First-principles data

We ran transition-state theory on PBEsol with r2SCAN+rVV10's prefactor on a single Ir atom adsorbed on the Au(111) surface at a biaxial tensile strain of 3% (remark: not checked against measurements; the adatom is metastable, as it's lower once it enters or rearranges the surface; functionals disagree on its spin; the prefactor is assumed, and may be tenfold off; only a scale, as the barrier is under 3 kT) and found that its rate per path of exchange with a surface atom (25 °C) is 2.9e+11 s⁻¹, its rate per path of exchange with a surface atom (100 °C) is 4.6e+11 s⁻¹, its rate per path of exchange with a surface atom (250 °C) is 7.9e+11 s⁻¹ and its rate per path of exchange with a surface atom (400 °C) is 1.1e+12 s⁻¹.

We ran r2SCAN ΔSCF on r2SCAN+rVV10 geometries on a surface Mo atom (bonded to 10 Mo, and to N and Al of the adsorbate; 0.1 Å above the adsorbate-free surface's top heavy atom; one of 3 alike) beside intact adsorbed Al(NMe2)3 on bare Mo(110) (coverage 0.89 per nm²) (remark: its lab check passed, but had no case like this) and found that its core-level Mo 3d5/2 binding energy (from the Fermi level, calibrated to one measured line) is 227.81 eV, its core-level Mo 3d5/2 binding-energy shift (relative to the substrate's own line) is -0.09 eV, its initial-state part of the Mo 3d5/2 shift (relative to the substrate's own line) is 0.04 eV and its final-state (screening) part of the Mo 3d5/2 shift (relative to the substrate's own line) is -0.13 eV.

We ran DD-r2SCAN on a substitutional Ge impurity at the Si site (Ge<sub>Si</sub>) in sinoite (disilicon dinitride oxide) (total magnetic moment 1 μB for q = -1 and 0 μB for q = -2) (remark: one charge is never the lowest (negative U); it has rearranged away from the named sites; the same atoms are lower as another defect; such values missed their lab check) and found that its vertical photoionization energy (electron release from charge -2) is 4.44 eV and its vertical emission energy if radiative (hole capture at charge -2) is 3.60 eV.

We ran DFT-r2SCAN on the complex formed by substitutional Au and an interstitial vanadium atom in diamond cubic silicon (total magnetic moment 2 μB for q = +2 and 1 μB for q = +1) (remark: may be a broken-symmetry spin state; one charge would lose its carrier to a band; such values missed their lab check) and found that its relaxation energy (charge +2, from the geometry of charge +1) is 0.06 eV, its Huang Rhys factor (charge +2, from the geometry of charge +1) is 2.7, its effective phonon energy (charge +2, along the +2/+1 configuration coordinate) is 21 meV, its relaxation energy (charge +1, from the geometry of charge +2) is 0.06 eV, its Huang Rhys factor (charge +1, from the geometry of charge +2) is 2.8 and its effective phonon energy (charge +1, along the +2/+1 configuration coordinate) is 22 meV.